Crystal; Symmetry; Case; Method; Remark; Result
reaction chd* → cyclo[CH2CHCHCHCHCH]* + H* on Mo(110) precovered with 2.3 (Cp) per nm²; -; 1.75 nm² cell, chd: 1,3-cyclohexadiene; harmonic transition-state theory on rev-vdW-DF2; "this method missed its lab check on clean surfaces' barriers; any barrier to entering the layer is left out; may be too fast, as any rise to the separated fragments isn't counted"; common logarithm of the reaction probability per surface collision from the gas phase at 300 °C, layer blocking not included 0.0
α-Al₂O₃; R-3c; Tc(Al) center, charge -1, spin 1/2, about C3 symmetry, nucleus: O with 3 Al at 1.79 to 1.92 Å and 1 Tc at 2.07 Å, 2.07 Å from the atom with the most spin, mean of 3 alike; HSE06; -; "¹⁷O Fermi contact term -2.20 MHz; uniaxial hyperfine constant b of the oxygen-17 nucleus (A∥ = a + 2b) -3.36 MHz; e²qQ/h for ¹⁷O 2.20 MHz; quadrupole asymmetry parameter 0.62; net unpaired spin inside the atomic Voronoi polyhedron 0.025 electrons; p-orbital spin population in the atom's PAW sphere 0.008 electrons"